Calculated properties

AgPdCa in Imma, no. 74 by DFT-PBEsol → lowest optical-branch frequency at the BZ center (negative for an imaginary mode) 69.22 cm⁻¹
W3Co2Al3 in P-62m by DFT-r2SCAN → atomic volume 14.3 Å^3/atom
Nb2C in P-3m1, +2% biaxial strain in the (11-20) plane by DFT-r2SCAN → atomic volume 14.5 Å^3/atom
LaPtSn2Si in I4mm by DFT-PBEsol → density of states N(E) averaged over approximately E_F ± 0.2 eV 0.305 states/eV per atom
NbV2Si in Ama2, -0.5% biaxial strain in the (100) plane by DFT-PBEsol → density of states N(E) averaged over approximately E_F ± 0.2 eV 1.291 states/eV per atom, E_strain 0.486 meV/atom, mean in-plane stress σ_∥ (positive = tensile) -1.930 GPa
Na2Ta2Se3S in P3m1, +2% biaxial strain in the (0001) plane by DFT-HSE06 → lattice parameter along the a axis 3.546 Å, unit-cell parameter c 14.62 Å, density 7.061 g/cc, mean nearest-neighbour distance 2.659 Å, d_min(Se–first shell) 2.613 Å, maximum first-shell bond length around selenium 2.936 Å
Fe5CoPt6 in Immm by DFT-r2SCAN → atomic volume 13.8 Å^3/atom
Cu3AuMg2 in R-3m, no. 166 by optB88-vdW → density of states N(E) averaged over approximately E_F ± 0.2 eV 0.410 states/eV per atom
PtZr6Se2 in P-62m, no. 189 by optPBE-vdW → density of states N(E) averaged over approximately E_F ± 0.2 eV 0.537 states/eV per atom
Ni2SrSb2 in I4/mmm, no. 139 by DFT-HSE06 → density of states N(E) averaged over approximately E_F ± 0.2 eV 0.327 states/eV per atom
PbZr3C in Cmcm, no. 63, +1.6% biaxial strain in the (010) plane by MGGAC → density of states N(E) averaged over approximately E_F ± 0.2 eV 0.503 states/eV per atom
ReAg3Sc3Se8 in R-3m, no. 166 by DFT-r2SCAN → atomic volume 23.0 Å^3/atom